r2SCAN+D3(BJ)-ATM run on ScAs3S6 [P21/m], antimony dopant on an arsenic site (SbAs) (site 3 of 3), 1 in 12 finished: energy of substitution = -0.49 eV
HLE16 run on ordered In0.2Al0.8P0.8As0.2(11-20) slab [R3m], 5.9 Å film finished: CBM depth below vacuum = 5.49 eV
MS1 run on B2 CoGa [Pm-3m], Ca substituting for Ga, 25% Ca finished: electronic density of states near the Fermi level (within about 0.4 eV) = 0.361 states/eV per atom
HSE06 hybrid DFT run on platinum vanadium molybdenum selenide (PtVMoSe6), neutral antisite molybdenum on the selenium sublattice (Mo_Se) (next to 2 Mo and 1 Pt) in a sheet, 27-atom cell, from the pure elements (remark: doubtful: it includes the strain energy of another functional's geometry) finished: E_form = 3.61 eV